According to ωB97X-D3(BJ), the first-order saddle point on the gas-phase ligand-exchange pathway from TiBr$_4$ + GeH$_4$ to TiHBr$_3$ + GeH$_3$Br (via the spin-singlet route) has an incipient Ge–Br bond distance of 2.58 Å and a Mayer bond index for the forming Ge-Br bond of 0.52.